{"compound": "In-Ga-Zn oxide (amorphous, 3:2:1 metal atomic ratio)", "system": "H atom (of a hydroxyl; nearest O at 0.996 and 1.68 Å; its O has Ga at 1.93 Å (which has 4 O), In at 2.15 Å (5 O), In at 2.52 Å (6 O)) at an O vacancy holding two H (charge +2; as one H on metal and a hydroxyl; the missing O was bonded to 3 In and 1 Ga; nearest metals In at 2.1 Å, In at 2.2 Å, Ga at 2.4 Å, In at 2.4 Å and Ga at 3.7 Å)", "method": "LAK on r2SCAN geometries", "remark": "such values missed their lab check, which had only other elements; a learned potential made the glass", "NQCC C_Q for ²H [MHz]": 0.197, "electric field gradient asymmetry parameter": 0.05}
{"compound": "amorphous In-Ga oxide (In:Ga = 1:5)", "system": "H atom (neighbours Ga at 1.58 Å (which has 4 O), Ga at 2.15 Å (5 O); nearest O at 2.55 and 2.69 Å) at an O vacancy holding one H (charge +1; as H on metal; the missing O was bonded to 3 Ga; nearest metals Ga at 2.0 Å, Ga at 2.1 Å, Ga at 2.2 Å, In at 3.5 Å and In at 3.7 Å)", "method": "HSE06 on r2SCAN geometries", "remark": "such values missed their lab check, which had only other elements; a learned potential made the glass", "NQCC C_Q for ²H [MHz]": 0.084, "electric field gradient asymmetry parameter": 0.07}